Q: What does r²SCAN give for the (10-10) surface of Ti3Co2Cu3 in P-62m (11.2 Å film)?
A: The density of states within about 0.2 eV of the Fermi level is 0.829 states/eV per atom.

Q: What does MACE-MPA-0 (machine-learned potential) give for mercury incorporated on the silver sublattice (8-fold site) in Ag$_{2}$CuAsO$_{4}$ in P1, no. 1 (on 1 of 10 sublattice sites)?
A: The substitution energy is 0.1 eV.

Task: estimate the r²SCAN result for a (10$\bar{1}$1)-oriented surface of Co$_{3}$Al$_{4}$ in R$\bar{3}$m, no. 166 (film thickness 10.2 Å).
Answer: mean distance to the nearest neighbour 2.379 Å, distance between the film's outermost nuclei 9.181 Å and shortest distance between two atoms 2.320 Å

Task: estimate the GGA-PBEsol result for a neutral nickel vacancy (next to 6 Ag and 6 Ni) in Ni$_{7}$Ag$_{2}$ in P$\bar{3}$1m, no. 162 (27 atoms per supercell).
Answer: density of states within about 0.4 eV of the Fermi level 1.431 states/eV per atom, spin polarisation near the Fermi level -63.29 % and largest spin moment on one atom 0.671 μB